According to ωB97M-V/SMD//B3LYP-D4, the third transition state in the aqueous cleavage of the Si-N bond of SiH(NH2)2-NHSiH3 (a cluster model of hydrogen-rich nitride or polysilazane) by F⁻ (3 further explicit waters, etchant at 1 mol/L, associative path; at this point: Si-N breaks) has a Wiberg index of the scissile Si–N bond to the leaving group of 0.07, a q_IAO(central Si) of 1.62 e and an IAO atomic charge on the departing N atom of -1.02 e.